[r2SCAN+SOC] tetragonal Ti2Ga5 [P4/mbm, no. 127] (remark: doubtful: it includes the strain energy of another functional's geometry): energy of formation = -0.42 eV per atom
[PBEsol] monoclinic Cs2TaF2Br4 [C2/m, no. 12]: energy of formation = -2.02 eV per atom
[SCAN] beta-Mn-type Mo3Al2C (remark: doubtful: it includes the strain energy of another functional's geometry): energy of formation = -0.20 eV per atom
[SevenNet-l3i5 (machine-learned potential)] rhombohedral CoCu [R-3m, no. 166]: energy of formation = 0.02 eV per atom